Simulation summary

alpha-quartz silica, -1.2% biaxial strain in the (0001) plane by r2SCAN → calculated band gap 6.6 eV [observed: unstrained SiO2 (quartz, P3121): band gap = 9.0 eV (approximate)]
GeSc$_2$Se$_4$, 2D sheet, +1.5% biaxial strain in its plane by HSE06 (remark: doubtful) → ionization potential 5.1 eV